First-principles data

We ran HSE06 ΔSCF on r²SCAN+rVV10 geometries on a C atom (bonded to 3 H and N; one of 2 alike) of intact adsorbed HNMe2 on amorphous HfO2 with 6.7 F per nm² (coverage 0.84 per nm²) (remark: its lab check passed, but had no case like this; one small patch, and a learned potential made the glass; the surface is metastable, as it has a lower form; a bond of the surface opens) and found that its C 1s binding energy (referenced to the vacuum level of the adsorbate-free surface, calibrated to one measured line) is 291.57 eV. We ran HSE06 ΔSCF on r²SCAN+rVV10 geometries on a C atom (in a molecule with no bond to the surface; bonded to 2 H and 2 C) of intact adsorbed (2,4-dimethylpentadienyl)(ethylcyclopentadienyl)ruthenium on amorphous Al2O3 with a surface OH density of 7.2 nm⁻² (surface coverage 0.90 nm⁻²) (remark: its lab check passed, but had no case like this; one small patch, and a learned potential made the glass; the surface is metastable, as it has a lower form) and found that its C 1s binding energy (referenced to the vacuum level of the adsorbate-free surface, calibrated to one measured line) is 289.99 eV. When a C atom (bonded to H and 2 C) of intact adsorbed acetylacetone (enol) on bare zinc-blende ZnS(110) (surface coverage 0.82 nm⁻²) is calculated with PBEsol ΔSCF on r²SCAN+rVV10 geometries (remark: its lab check passed, but had no case like this; less sure, as electrons probably drifted into a level that the hole pulls down), the C 1s binding energy (referenced to the vacuum level of the adsorbate-free surface, calibrated to one measured line) is 290.56 eV. When a C atom (in C2H6Ga; bonded to 3 H and Ga; one of 2 alike) of the adsorbed product of the step GaMe3 → GaMe2* + Me* on bare (0001)-oriented cobalt surface (surface coverage 1.19 nm⁻²) is calculated with PBEsol ΔSCF on r²SCAN+rVV10 geometries (remark: its lab check passed, but had no case like this; the product may have lower forms), the C 1s core-level binding energy relative to EF (calibrated against one experimental peak) is 283.20 eV. We ran r²SCAN ΔSCF on r²SCAN+rVV10 geometries on a C atom (in C9H24HfN3; bonded to 3 H and C; one of 3 alike) of the adsorbed product of the step O-H* + Hf(NEtMe)4 → O-Hf(NEtMe)3* + HNEtMe on hydroxylated hexagonal La2O3(0001) surface at a coverage of 10.0 OH nm⁻² (surface coverage 0.83 nm⁻²) (remark: its lab check passed, but had no case like this; one of several forms of this termination; the surface is metastable, as it has a lower form; the product may have lower forms; a little less sure, as it converged slowly) and found that its C 1s binding energy (referenced to the vacuum level of the adsorbate-free surface, calibrated to one measured line) is 288.85 eV. When a C atom (bonded to 2 H and C, and to Al of the surface; one of 2 alike) of intact adsorbed C2H4 on bare Al(111) (coverage 0.91 per nm²) is calculated with RPBE ΔSCF on r²SCAN+rVV10 geometries (remark: its lab check passed, but had no case like this), the C 1s core-level binding energy relative to EF (calibrated against one experimental peak) is 283.11 eV. We ran PBEsol ΔSCF on r²SCAN+rVV10 geometries on a C atom (in C5H8N2; bonded to H, C and N; one of 2 alike) of reacted 1,3-dimethylimidazol-2-ylidene (turned into C5H8N2O (with O from the slab, with no bond to the surface)) on clean Cu2O(111) slab (surface coverage 0.81 nm⁻²) (remark: its lab check passed, but had no case like this; another termination may be more stable; the surface is metastable, as it has a lower form; includes a rearrangement of the slab; other products may be lower; less sure, as electrons probably drifted into a level that the hole pulls down) and found that its C 1s binding energy (referenced to the vacuum level of the adsorbate-free surface, calibrated to one measured line) is 291.38 eV. When a C atom (in C4H10Al; bonded to 2 H, C and Al; one of 2 alike) of reacted AlEt3 (split into C4H10AlF (with F from the slab, on F) and C2H5 (on Si)) on F–Si(100)(2×1) with one Si–F bond per dimer atom (surface coverage 0.85 nm⁻²) is calculated with PBEsol ΔSCF on r²SCAN+rVV10 geometries (remark: its lab check passed, but had no case like this; other products may be lower), the C 1s binding energy (referenced to the vacuum level of the adsorbate-free surface, calibrated to one measured line) is 289.01 eV. We ran RPBE ΔSCF on r²SCAN+rVV10 geometries on a C atom (bonded to 2 H, N and C; C-N 1.47 Å, C-C 1.52 Å) of intact adsorbed Hf(NEtMe)4 on 0.25 ML O(hcp)/Ru(0001)-(2×2) (surface coverage 0.57 nm⁻²) (remark: its lab check passed, but had no case like this) and found that its C 1s core-level binding energy relative to EF (calibrated against one experimental peak) is 285.40 eV. We ran r²SCAN ΔSCF on r²SCAN+rVV10 geometries on a C atom (bonded to 3 C and O) of intact adsorbed tBuOH on bare (110)-oriented molybdenum surface (surface coverage 0.89 nm⁻²) (remark: its lab check passed, but had no case like this) and found that its C 1s core-level binding energy relative to EF (calibrated against one experimental peak) is 287.13 eV. When a C atom (in C2H6In; bonded to 3 H and In; one of 2 alike) of the adsorbed product of the step O-H* + InMe3 → O-InMe2* + CH4 on α-quartz SiO2(10-10) with 7.6 vicinal silanols per nm² (coverage 0.76 per nm²) is calculated with r²SCAN ΔSCF on r²SCAN+rVV10 geometries (remark: its lab check passed, but had no case like this; the product may have lower forms), the C 1s binding energy (referenced to the vacuum level of the adsorbate-free surface, calibrated to one measured line) is 289.37 eV. When a C atom (in C4H10Ga; bonded to 2 H, C and Ga; C-C 1.53 Å, C-Ga 1.96 Å) of reacted GaEt3 (split into C4H10Ga (on O) and C2H5 (on Ga)) on clean β-Ga2O3(010) surface (surface coverage 0.73 nm⁻²) is calculated with PBEsol ΔSCF on r²SCAN+rVV10 geometries (remark: its lab check passed, but had no case like this; the surface is metastable, as it has a lower form; other products may be lower), the C 1s binding energy (referenced to the vacuum level of the adsorbate-free surface, calibrated to one measured line) is 289.70 eV. When a C atom (in CO; bonded to O, and to Ti of the surface) of the adsorbed product of the step CoCp(CO)2 → Co(C5H5)(CO)* + CO* on clean TiN(100) slab (surface coverage 0.86 nm⁻²) is calculated with r²SCAN ΔSCF on r²SCAN+rVV10 geometries (remark: its lab check passed, but had no case like this; the product may have lower forms), the C 1s core-level binding energy relative to EF (calibrated against one experimental peak) is 285.91 eV. When a C atom (in C6H14N; bonded to H, N and 2 C; one of 2 alike) of the adsorbed product of the step SiH3(NiPr2) → SiH3* + NiPr2* on bare r-TiO2(110) (rutile phase) (surface coverage 0.87 nm⁻²) is calculated with HSE06 ΔSCF on r²SCAN+rVV10 geometries (remark: its lab check passed, but had no case like this; the product may have lower forms), the C 1s binding energy (referenced to the vacuum level of the adsorbate-free surface, calibrated to one measured line) is 291.29 eV. When a C atom (bonded to 3 H and N; one of 4 alike) of intact adsorbed W(NtBu)2(NMe2)2 on bare Ir(111) (coverage 0.63 per nm²) is calculated with RPBE ΔSCF on r²SCAN+rVV10 geometries (remark: its lab check passed, but had no case like this), the C 1s core-level binding energy relative to EF (calibrated against one experimental peak) is 284.88 eV. When a C atom (in a molecule with no bond to the surface; bonded to N and 3 C; one of 2 alike) of intact adsorbed W(NtBu)2(NMe2)2 on β-Si3N4(0001) with 6.0 NH2 and 6.0 NH per nm² (coverage 0.67 per nm²) is calculated with r²SCAN ΔSCF on r²SCAN+rVV10 geometries (remark: its lab check passed, but had no case like this), the C 1s binding energy (referenced to the vacuum level of the adsorbate-free surface, calibrated to one measured line) is 290.22 eV.